Calculated properties

Sc4PtAgAu2 (R-3m, #166) by r2SCAN → occupation n_5d per Au atom 9.6, barycentre of the filled part of the Au 5d band referenced to the Fermi energy -5.28 eV
Cs3VO3S (P21/m, #11) by r²SCAN+rVV10 → average QTAIM atomic volume of Cs 34.8 Å^3, average QTAIM atomic volume of V 8.1 Å^3, average QTAIM atomic volume of O 17.8 Å^3, average QTAIM atomic volume of S 36.0 Å^3
C13H13BrN2O2 (P21, #4) by r²SCAN+rVV10 → effective mass of electrons 3.30 m_0
Rb2SrNiF6 (Fm-3m) by r²SCAN+U → calculated electronic band gap 5.6 eV